{"formula": "NbMoNi6", "sg": "No. 187", "case": "1 + 1 superlattice", "xc": "HSE06", "computed band gap [eV]": 0.00}
{"formula": "ordered Ba0.5Sr0.5NiZnSiGe", "sg": "No. 3", "case": "2 + 2 superlattice", "xc": "HSE06", "computed band gap [eV]": 0.00}
{"formula": "YErPd2As2P2", "sg": "P4mm", "case": "1 + 1 superlattice", "xc": "HSE06", "computed band gap [eV]": 0.00}
{"formula": "rutile-type zirconium dioxide", "xc": "PBEsol", "computed band gap [eV]": 3.57, "measured": "ZrO2 (phase not stated): band gap = 5.8 eV (gate oxide)"}
{"formula": "ordered InSe0.5S0.5", "sg": "No. 129", "case": "4 + 4 superlattice", "xc": "HSE06", "computed band gap [eV]": 0.00}
{"formula": "PbMgSnSe3", "sg": "No. 156", "xc": "HSE06", "computed band gap [eV]": 0.49}
{"formula": "Ti5V", "sg": "No. 189", "xc": "PBEsol+DMFT", "computed band gap [eV]": 0.00}
{"formula": "Y3PSbAs", "sg": "No. 59", "case": "2 + 2 superlattice", "xc": "HSE06", "computed band gap [eV]": 0.00}
{"formula": "ordered GeSe0.5Te0.5", "case": "2D sheet", "xc": "HSE06", "computed band gap [eV]": 1.05}
{"formula": "BaAg2", "sg": "No. 191", "xc": "AM05", "computed band gap [eV]": 0.00}
{"formula": "TiIr", "sg": "No. 123", "xc": "WC", "computed band gap [eV]": 0.00, "measured": "TiIr (phase not stated): band gap = 0 eV (a metal, no gap)"}
{"formula": "ordered Hf2OsAl1.5In1.5", "sg": "No. 164", "case": "2 + 2 superlattice", "xc": "HSE06", "computed band gap [eV]": 0.00}
{"formula": "Fe2CoAl4", "sg": "No. 139", "xc": "OFR2", "computed band gap [eV]": 0.00}
{"formula": "indium(I) oxide", "case": "2D sheet, two layers, parallel, In over O", "xc": "LDA (VWN)", "computed band gap [eV]": 0.00}
{"formula": "ZnHg2SSe2", "sg": "No. 36", "xc": "evGW0@r2SCAN", "computed band gap [eV]": 0.59}
{"formula": "ordered CaPd2Sn0.5Ge0.5Si", "sg": "No. 99", "case": "1 + 1 superlattice", "xc": "HSE06", "computed band gap [eV]": 0.00}